With PET-OMat-S (machine-learned potential), we obtain for AlGa3N4 [Pmm2, No. 25] a Hill-averaged shear modulus G_H of 111.0 GPa, an E_Hill of 274.2 GPa, a Poisson's ratio (Hill) of 0.235, an empirically estimated Vickers hardness of 16.75 GPa, a polycrystalline P-wave velocity of 7.788 km s⁻¹ and a transverse wave speed c_T in a polycrystalline solid of 4.581 km s⁻¹.
Calculations on Hf5In3 [Cmmm, No. 65] with HSE12s yield a theoretical E_g of 0.00 eV.